At the LAK on r²SCAN geometries level, a Ga atom (bonded to 5 O; 2.94 Å from the defect) at interstitial H (charge -1; as a hydroxyl; nearest metals Zn at 2.3 Å, Zn at 2.4 Å, Ga at 2.6 Å, Zn at 2.9 Å and Ga at 2.9 Å) in amorphous Ga-Zn oxide (Ga:Zn = 1:1) (remark: such values missed their lab check; a learned potential made the glass; metals trap two of the electrons; includes a lasting rearrangement of the glass) shows a ⁷¹Ga QCC (C_Q) of 14.7 MHz.

At the LAK on r²SCAN geometries level, a Ga atom (bonded to 4 O; 2.58 Å from the defect) at interstitial H (charge +1; as a hydroxyl; nearest metals Zn at 2.4 Å, Zn at 2.5 Å, In at 2.6 Å, Ga at 2.6 Å and Ga at 2.8 Å) in In-Ga-Zn oxide (amorphous, 4:1:1 metal atomic ratio) (remark: such values missed their lab check; a learned potential made the glass; the sign means little, as η is near 1) shows a ⁷¹Ga QCC (C_Q) of 18.1 MHz.

At the LAK on r²SCAN geometries level, a Ga atom (bonded to 4 O; 3.37 Å from the defect) at an O vacancy holding two H (charge 0; as two H on metals; the missing O was bonded to 3 Ga; nearest metals Ga at 1.8 Å, Ga at 2.1 Å, Ga at 2.2 Å, Ga at 3.1 Å and Zn at 3.4 Å) in amorphous gallium zinc oxide with an atomic Ga:Zn ratio of 5:1 (remark: such values missed their lab check; a learned potential made the glass) shows a ⁷¹Ga QCC (C_Q) of 7.4 MHz.

According to HSE06 on r²SCAN geometries, a Ga atom (neighbours O at 1.80, 1.89 and 1.90 Å; H at 1.60 Å; nearest metal Zn at 3.05 Å; 1.6 Å from the defect) at an O vacancy holding one H (charge -1; as H on metal; the missing O was bonded to 3 In and 1 Ga; nearest metals In at 2.0 Å, Ga at 2.1 Å, In at 2.2 Å, In at 2.2 Å and Zn at 3.3 Å) in amorphous In-Ga-Zn oxide (In:Ga:Zn = 3:1:2) (remark: such values missed their lab check; a learned potential made the glass; it may ionize in a larger cell; metals trap two of the electrons, and in HSE06 such forms are almost never as stable as charge +1) has a ⁷¹Ga QCC (C_Q) of 27.2 MHz and a η$_{Q}$ of 0.72.

At the LAK on r²SCAN geometries level, a Ga atom (bonded to 5 O; 3.65 Å from the defect) at an O vacancy with two H 3.9 and 4.1 Å away (charge 0; as two H on metals; the missing O was bonded to 3 Ga; the metals nearest to the vacant site are Ga at 2.1 Å, Ga at 2.1 Å, Ga at 2.8 Å, Ga at 2.9 Å and Ga at 2.9 Å) in amorphous indium gallium oxide with an atomic In:Ga ratio of 1:5 (remark: such values missed their lab check; a learned potential made the glass; includes a lasting rearrangement of the glass; the sign means little, as η is near 1) shows a ⁷¹Ga QCC (C_Q) of -11.0 MHz.

At the LAK on r²SCAN geometries level, a Ga atom (bonded to 5 O; to 4 O without the defect; 3.19 Å from the defect) at an O vacancy holding two H (charge +2; as one H on metal and a hydroxyl; the missing O was bonded to 3 Ga; nearest metals Ga at 1.8 Å, Ga at 2.3 Å, Ga at 2.7 Å, Ga at 3.0 Å and Ga at 3.0 Å) in amorphous indium gallium oxide with an atomic In:Ga ratio of 1:2 (remark: such values missed their lab check; a learned potential made the glass) shows a ⁷¹Ga QCC (C_Q) of 18.8 MHz.

At the LAK on r²SCAN geometries level, a Ga atom (bonded to 4 O at 1.81 to 1.89 Å) (the highest in coupling of 3 such) in In-Ga-Zn oxide (amorphous, 2:3:1 metal atomic ratio) (pristine structure from quench run 4) (remark: such values missed their lab check; a learned potential made the glass) shows a ⁷¹Ga QCC (C_Q) of -13.1 MHz.

According to LAK on r²SCAN geometries, a Ga atom (bonded to 4 O at 1.84 to 1.91 Å) in amorphous In-Ga-Zn oxide (In:Ga:Zn = 1:4:1) (defect-free, quenched sample 5) (remark: such values missed their lab check; a learned potential made the glass) has a ⁷¹Ga QCC (C_Q) of -14.6 MHz.

At the HSE06 on r²SCAN geometries level, a Ga atom (with a share of the trapped electrons; neighbours O at 1.95, 1.95 and 1.98 Å; nearest metal Zn at 2.56 Å; 1.46 Å from the defect) at an O vacancy with one H 2.6 Å away (charge -1; as H on metal; the missing O was bonded to 1 Ga and 3 Zn; the metals nearest to the vacant site are Ga at 1.5 Å, Zn at 1.7 Å, Zn at 1.8 Å, Zn at 3.0 Å and Ga at 3.3 Å) in In-Ga-Zn oxide (amorphous, 1:3:2 metal atomic ratio) (remark: such values missed their lab check; a learned potential made the glass; metals trap two of the electrons, and in HSE06 such forms are almost never as stable as charge +1) shows a ⁷¹Ga QCC (C_Q) of 18.1 MHz and a η$_{Q}$ of 0.73.

At the LAK on r²SCAN geometries level, a Ga atom (bonded to 4 O; 3.90 Å from the defect) at an O vacancy (charge +2; the missing O was bonded to 3 Ga; nearest metals Ga at 1.6 Å, Ga at 2.0 Å, Ga at 2.1 Å, Ga at 3.6 Å and Ga at 3.6 Å) in non-crystalline Ga$_{2}$O$_{3}$ (remark: such values missed their lab check; a learned potential made the glass; includes a lasting rearrangement of the glass; the sign means little, as η is near 1) shows a ⁷¹Ga QCC (C_Q) of 9.6 MHz.

At the HSE06 on r²SCAN geometries level, a Ga atom (bonded to 4 O; 3.56 Å from the defect) at an O vacancy (charge +2; the missing O was bonded to 4 In; nearest metals In at 2.1 Å, In at 2.2 Å, In at 2.2 Å, In at 2.2 Å and Ga at 3.4 Å) in amorphous indium gallium oxide with an atomic In:Ga ratio of 1:1 (remark: such values missed their lab check; a learned potential made the glass) shows a ⁷¹Ga QCC (C_Q) of 30.6 MHz.

At the HSE06 on r²SCAN geometries level, a Ga atom (bonded to 4 O; 3.15 Å from the defect) at an O vacancy holding one H (charge -1; as H on metal; the missing O was bonded to 1 In and 2 Ga; nearest metals In at 1.5 Å, Ga at 2.1 Å, Ga at 2.1 Å, In at 3.2 Å and Ga at 3.4 Å) in amorphous In-Ga oxide (In:Ga = 2:1) (remark: such values missed their lab check; a learned potential made the glass; the structure isn't a minimum in HSE06; it may ionize in a larger cell; metals trap two of the electrons, and in HSE06 such forms are almost never as stable as charge +1) shows a ⁷¹Ga QCC (C_Q) of 22.2 MHz.

According to HSE06 on r²SCAN geometries, a Ga atom (bonded to 4 O; 3.49 Å from the defect) at an O vacancy (charge +2; the missing O was bonded to 1 In, 1 Ga and 1 Zn; nearest metals Ga at 2.2 Å, In at 2.5 Å, Zn at 2.6 Å, In at 3.1 Å and Ga at 3.5 Å) in In-Ga-Zn oxide (amorphous, 3:2:1 metal atomic ratio) (remark: such values missed their lab check; a learned potential made the glass) has a ⁷¹Ga QCC (C_Q) of -24.6 MHz.

According to LAK on r²SCAN geometries, a Ga atom (with a share of the trapped electrons; neighbours O at 1.88, 1.89 and 1.96 Å; nearest metal Ga at 2.39 Å; 1.73 Å from the defect) at an O vacancy with one H 3.7 Å away (charge -1; as H on metal; the missing O was bonded to 1 Ga and 3 Zn; the metals nearest to the vacant site are Ga at 1.3 Å, Ga at 1.7 Å, Zn at 2.3 Å, Zn at 3.3 Å and Zn at 3.4 Å) in In-Ga-Zn oxide (amorphous, 1:3:6 metal atomic ratio) (remark: such values missed their lab check; a learned potential made the glass; metals trap two of the electrons, and in HSE06 such forms are almost never as stable as charge +1) has a ⁷¹Ga QCC (C_Q) of -28.5 MHz and a η$_{Q}$ of 0.33.

According to HSE06 on r²SCAN geometries, a Ga atom (neighbours O at 1.78, 1.87, 1.94 and 1.95 Å; nearest metal Ga at 2.84 Å; 3.63 Å from the defect) at an O vacancy (charge +2; the missing O was bonded to 3 Ga; nearest metals Ga at 2.3 Å, Ga at 2.4 Å, Ga at 2.7 Å, Zn at 2.9 Å and Ga at 3.1 Å) in amorphous gallium zinc oxide with an atomic Ga:Zn ratio of 2:1 (remark: such values missed their lab check; a learned potential made the glass; includes a lasting rearrangement of the glass) has a ⁷¹Ga QCC (C_Q) of -30.4 MHz and a η$_{Q}$ of 0.71.

At the LAK on r²SCAN geometries level, a Ga atom (bonded to 5 O; 2.47 Å from the defect) at interstitial H (charge +1; as a hydroxyl; nearest metals Ga at 2.5 Å, Zn at 2.6 Å, Zn at 2.7 Å, Ga at 2.8 Å and Zn at 3.0 Å) in amorphous gallium zinc oxide with an atomic Ga:Zn ratio of 1:2 (remark: such values missed their lab check; a learned potential made the glass; includes a lasting rearrangement of the glass; the sign means little, as η is near 1) shows a ⁷¹Ga QCC (C_Q) of -10.6 MHz.